First-principles data

At the GFN1-xTB (tight binding) level, monoclinic Al6PAs5 [Pm] (under biaxial strain of -3% in the (001) plane) shows an energy difference ΔE with respect to the unstrained lattice of 17.59 meV/atom and an average of the two in-plane principal stresses (tension taken as positive) of -4.537 GPa.

At the PET-OMat-S (machine-learned potential) level, trigonal ordered Hf1.5Ti0.5NbN3 [P-3m1] (remark: without LO-TO splitting) shows an ω_max(Γ) of 548 cm^-1.

At the DFT (PBE) level, α-cesium lead iodide shows a direction-averaged hole mass m_h (harmonic mean) of 0.157 m_e.

According to PBE+U, tetragonal MgCo2F8 [I422] has a maximum spin magnetic moment on a single atom of 3.190 μB.

At the HSE06@PBE level, Mo4SSe6Te [Pm] (+1.5% uniaxial strain along [010]) shows a calculated direct band gap of 1.459 eV.

According to PBE+U, orthorhombic NaFeTlO3 [Fddd] has a calculated k-mesh bandgap (can be wider than the actual bandgap, values under 0.1 eV given as 0) of 0.00 eV.

According to optB86b-vdW, W2Mo2BP [P21] (+1% uniaxial strain along [100]) has a density of states N(E) averaged over approximately E_F ± 0.4 eV of 0.556 states/eV per atom.

At the rev-vdW-DF2 level, trigonal CrSSe [P3m1] shows a density of states N(E) averaged over approximately E_F ± 0.4 eV of 0.602 states/eV per atom, a spin polarization P close to the Fermi level of 75.32 % and a maximum spin magnetic moment on a single atom of 2.416 μB.

According to DFT (PBE), Ag2CuSn [Pmm2] has a density of states N(E) averaged over approximately E_F ± 0.2 eV of 0.279 states/eV per atom.

According to DFT (PBEsol), hexagonal SiO2 (silica) [P6222] ([0001] axis strained uniaxially by -1%) (remark: doubtful) has a direction-averaged hole mass m_h (harmonic mean) of 3.070 m_e.

At the DFT (PBEsol) level, a 2D sheet of TlGaSSe (remark: doubtful) shows an EA of 4.60 eV.

According to DFT (PBEsol), tetragonal Ru2NiSi6 [I4/mmm] has an E_form of -0.39 eV atom⁻¹.

According to TPSS, monoclinic Mo3GeSi5 [Cm] has a density of states N(E) averaged over approximately E_F ± 0.2 eV of 0.090 states/eV per atom.

According to HSE06@PBE, Cd4Zn2S3Se3 [P3m1] (+1.5% biaxial strain in the (0001) plane) has a calculated band-gap energy of 1.45 eV.

As measured, ScSb (Fm-3m) has a = 5.859 Å (NaCl type). According to DFT (PBE), rock-salt scandium antimonide has a unit-cell edge length a of 5.891 angstrom, a density of 5.416 g/cm3 and a mean nearest-neighbour distance of 2.946 angstrom.

At the HSE06@PBE level, B3N2P [Cm] shows a calculated direct band gap of 2.567 eV.